Computed values

According to r²SCAN, GaIr$_4$MgSc$_2$ in P4/mmm has a mean Bader charge (Sc) of 1.62 e, a mean Bader charge (Mg) of 1.62 e, a mean Bader charge (Ir) of -1.38 e and a mean Bader charge (Ga) of 0.66 e.